{"formula": "amorphous InGaO_x (In/Ga = 1/2)", "case": "O atom (bonded to 1 In and 2 Ga; 3.08 Å from the defect) at interstitial H (charge -1; as a hydroxyl; nearest metals Ga at 2.3 Å, Ga at 2.6 Å, Ga at 2.7 Å, In at 2.8 Å and Ga at 3.1 Å)", "xc": "r2SCAN meta-GGA", "remark": "not checked against measurements; a learned potential made the glass; metals trap two of the electrons, and in HSE06 such forms are almost never as stable as charge +1; includes a lasting rearrangement of the glass; without the cell's charged background, about 0.2 eV higher per unit of positive charge; with the core hole its sign may differ", "initial-state O 1s binding energy relative to the average for oxygen in the defect-free film [eV]": 0.14, "initial-state O 1s core-level binding energy shift relative to the same atom in the defect-free structure [eV]": -0.27}
{"formula": "amorphous In-Ga-Zn oxide (In:Ga:Zn = 3:1:1)", "case": "O atom (bonded to 1 In, 1 Ga and 1 Zn; 2.97 Å from the defect) at an O vacancy holding one H (charge +1; as H on metal; the missing O was bonded to 2 In and 2 Zn; nearest metals Zn at 1.8 Å, In at 2.2 Å, Zn at 2.6 Å, In at 3.1 Å and Ga at 3.1 Å)", "xc": "r2SCAN meta-GGA", "remark": "not checked against measurements; a learned potential made the glass; without the cell's charged background, about 0.2 eV higher per unit of positive charge; with the core hole its sign may differ", "initial-state O 1s binding energy relative to the average for oxygen in the defect-free film [eV]": -0.24, "initial-state O 1s core-level binding energy shift relative to the same atom in the defect-free structure [eV]": -0.04}